Calculated properties

Calculations on the Si_2Ge≡Ge• dangling bond with added Cl, near the SiO2/relaxed Si0.75Ge0.25(001) interface (z = 0.9 Å into Si0.75Ge0.25, with z = 0 at interface 1) with HISS (remark: one site in one model; the site was built around H, so may be tight; a lower structure may be missing; not checked against measurements) yield a reaction energy ΔE of passivation by atom exchange with Cl2 molecules, for a Fermi level in the middle of the Si0.75Ge0.25 band gap (ΔE < 0 if exothermic) of -2.14 eV and a passivation reaction energy (negative if exothermic) from HCl, releasing 1/2 H2, Fermi level at mid-gap of Si0.75Ge0.25 of -1.12 eV.